Computed values

## PdCoTa in Cmcm
r²SCAN + SOC results
MAE per unit volume: 1.17 MJ/m³
magneto-crystalline anisotropy energy E_MCA: 0.31 meV per magnetic atom

## orthorhombic inverse perovskite Sr3SiO, holes
r²SCAN + SOC results
remark: The undoped crystal's own electrons and holes change the coefficient by 10 μV/K or more up to 10¹⁸ per cm³ at 600 K and up to 10¹⁹ at 900 K, and the second set's often at heavier doping and lower temperature too. Those values hang on the gap, and on giving electrons and holes the same relaxation time. r2SCAN usually makes a gap too narrow. HSE06 gives these bands a gap of 0.71 eV
Seebeck coefficient S at T = 300 K and doping concentration 1e+21 cm⁻³: 27 μV K⁻¹

## distorted antiperovskite Ca3AsN, Eu atom occupying a Ca lattice site, 4c site at fractional coordinates (0.01, 0.25, 0.04), growth optimized for forming this defect
r²SCAN with HSE06 band edges results
formation energy ΔEf with the Fermi level at the center of the bandgap: 0.24 eV

## Ir3Y2Si in R-3m, 193Ir Mössbauer spectrum
r2SCAN results
Ir Mössbauer ΔEQ: 4.03 mm/s
principal EFG component Vzz at the Ir site: 23.2 ×10²¹ V/m²
asymmetry parameter of the electric field gradient at Ir: 0.89

## SnBe2GeAs4 in I-4
r2SCAN results
rms vibrational amplitude of arsenic in the c direction at 298 K: 0.080 Å
root mean square atomic displacement (As, ⊥ c, 298 K): 0.081 Å

## Mo5Bi14O36 in C2
r2SCAN results
Froehlich coupling parameter of the electron polaron: 5.84

## C(110) [Fd-3m]/TiPtGe(110) [F-43m] interface
r²SCAN+rVV10 results
interfacial work of separation: 4.56 J/m2
interface dipole potential step ΔV: 1.57 eV

## TiS2 in R-3m, interstitial Ti
HSE06 results
(3+/4+) defect level above the top of the valence band: 0.32 eV
(3+/4+) defect level below the bottom of the conduction band: 0.33 eV